1. Pb₃GeSn₂ in Imm2: MACE-MPA-0 (machine-learned potential) frequency of the lowest Γ-point optical mode (negative values denote imaginary frequencies) 25.13 1/cm
2. ZnWO4 in P2/c, +1% biaxial strain in the (001) plane, other dimensions held: DFT-PBE strain-induced change in total energy 1.598 meV/atom, mean in-plane normal stress in the tension-positive convention 2.554 GPa
3. RuCo₂NiSi₈ in R3m: DFT-PBE mean atomic volume 13 Å³/atom
4. Cu₂ZnTiS₄ in I-42m: DFT-PBE (remark: doubtful: it includes the strain energy of another functional's geometry) formation enthalpy -0.7 eV per atom
5. TiNiSi in P-62m: PET-OMat-S (machine-learned potential) frequency of the lowest Γ-point optical mode (negative values denote imaginary frequencies) 129.6 1/cm
6. antifluorite dipotassium hexabromorhenate, +2% biaxial strain in the (111) plane, other dimensions held: optB86b-vdW (remark: not the ground state) magnetic moment per atom 0.3 Bohr magnetons per atom
7. PbTiCSn in P3m1: DFT (LDA) density of electronic states g(E) within roughly 0.4 eV on either side of the Fermi level 0.516 states/eV per atom
8. ferroelectric lithium metaniobate in R3c, +2.4% uniaxial strain along [0001], other dimensions held: HSE06@PBE calculated lowest direct bandgap 5.482 eV; vs experiment: unstrained LiNbO3 (R3c): smallest direct gap 4.0 eV (single crystal, 298 K, direct transition)
9. ordered In₀.₅Al₀.₅N in P3m1, +1% biaxial strain in the (0001) plane, other dimensions held: HSE06@PBE calculated energy gap 2.0 eV; vs experiment: In0.5Al0.5N (alloy, wurtzite, P63mc): optical gap 2.56 eV (film, sputtered on sapphire, degenerate n-type 10^20-10^21 cm-3, Burstein-Moss shifted)
10. Sr₂PbMnO₆ in P-3m1: rVV10+U (remark: not the ground state) harmonic mean of the directional hole effective masses 1.834 mₑ, largest single-site spin moment (m_max) 2.981 Bohr magnetons
11. chalcopyrite zinc germanium diphosphide in I-42d, -1% biaxial strain in the (001) plane: DFT-PBE harmonic mean of the directional hole effective masses 0.184 mₑ, strain-induced change in total energy 1.670 meV/atom, mean in-plane normal stress in the tension-positive convention -1.263 GPa; vs experiment: unstrained ZnGeP2 (chalcopyrite, I-42d): hole mass 0.5 m_e
12. omeiite (OsAs₂) in Pnnm: DFT (r2SCAN) incompressibility 182 GPa